DFT results

SevenNet-0 (machine-learned potential) gives As substituting for Ge (site 2 of 2) in Hf6Ni16Ge7 (Fm-3m) (1 in 7) a substitutional energy of 0.23 eV.
EAM (force field) gives the CsCl-type PdCu(110) surface (6.4 Å thin film) a surface energy per unit area of 1.55 J/m2.
r²SCAN+D3(BJ)-ATM predicts that a neutral Li-on-Nb antisite in KLi4NbO5 (P-1) (44-atom cell) has a cell spin magnetic moment of 4 μ_B and a highest spin moment of any atom of 0.743 μ_B.
GGA-PBE predicts that the NbRu₂Al(110) surface (P4/mmm, no. 123) (8.8 Å thin film) has a surface energy per unit area of 2.21 J/m2.
GGA-PBEsol gives a neutral Sn vacancy in Ag₂InSn (P4/mmm, no. 123) (supercell size: 32 atoms) a N(E) within ~0.4 eV of EF of 0.341 states/eV per atom.
GGA-PBEsol predicts that a Bi dopant on a Si site (site 2 of 2) in hexagonal Pd₂Si (11.1% Bi doping) has a N(E) within ~0.4 eV of EF of 0.185 states/eV per atom.
PBE0@PBE predicts that the (110) surface of Na2BrCl (P4/mmm) (8.7 Å film) has a computed lowest direct band-gap energy E_dir of 6.618 eV.
GGA-PBEsol gives the CuSc(010) surface (Cmcm, no. 63) (14.8 Å thin film) an average distance from each atom to its closest neighbor of 2.645 Å, a geometric slab thickness excluding atomic radii of 12.52 Å and a shortest interatomic distance d_min of 2.613 Å.
MACE-MPA-0 (machine-learned potential) predicts that SnSiGe₂O₈ (C2, no. 5) has a bulk modulus K of 16 GPa.
GGA-PBE predicts that Y2O3 (R-3c) has a lattice constant a of 5.805 Å, a c of 15.19 Å, a density of 5.075 g/cc, an average distance from each atom to its closest neighbor of 2.245 Å and a shortest interatomic distance d_min of 2.245 Å. Experimentally, Y2O3 (cubic, Ia-3) has a density of 5 g/cm³ (theoretical density, X-ray and pycnometer).
revPBE+D3(BJ) predicts that the t-Te(101̄1) surface (14.8 Å thin film) has a work function Φ of 5.08 eV. When Te (hexagonal, P3121) is measured, the work function is 4.95 eV.
GGA-PBEsol gives Cs₄Sn₃PbF₁₂ (Im3̄m, no. 229) a density of 5.189 g/cc, an average distance from each atom to its closest neighbor of 2.546 Å, a lattice constant a of 9.460 Å, a mean separation ⟨d⟩ between lead and its 6 closest neighbors of 2.404 Å and a mean separation ⟨d⟩ between tin and its 6 closest neighbors of 2.352 Å.